* monoclinic CoIr2Ru in No. 12: BLYP magnetic moment 0.31 Bohr magnetons per atom
* MnRh in Pm-3m: DFT (PBE) magnetic moment 2.03 Bohr magnetons per atom
* AgCrO2 in C2/m: DFT (PBE) magnetic moment 0.00 Bohr magnetons per atom
* triclinic Cr2Ni2BaO8 in No. 1: PBE+U magnetic moment 0.46 Bohr magnetons per atom
* orthorhombic NiCo4Rh2 in No. 44, ε_biax = -2.4% in the (100) plane, all other strains zero: DFT (PBE) magnetic moment 1.08 Bohr magnetons per atom
* rhombohedral ZrMnO3 in No. 148: MS2 magnetic moment 0.00 Bohr magnetons per atom
* FeCrBr4, 2D form: DFT (PBE) (remark: not the ground state) magnetic moment 1.22 Bohr magnetons per atom
* orthorhombic Ni2PtFe in No. 25, +1.5% axial strain along [100] at fixed cross-section: DFT (PBEsol) magnetic moment 1.18 Bohr magnetons per atom
* Pb2CrWTe6, sheet: hybrid DFT (HSE06) magnetic moment 0.23 Bohr magnetons per atom
* L10 PdFe, under 10 GPa: AM05 magnetic moment 1.59 Bohr magnetons per atom; vs experiment: PdFe (disordered fcc, Fm-3m) at ambient pressure: saturation moment per atom = 1.5 μB (298 K, atomically disordered)
* WMoCo6 in P-6m2, +3% uniaxial strain along [11-20]: DFT (PBE) magnetic moment 0.23 Bohr magnetons per atom
* hexagonal VHf in No. 187, under 20 GPa: LDA (VWN) magnetic moment 0.00 Bohr magnetons per atom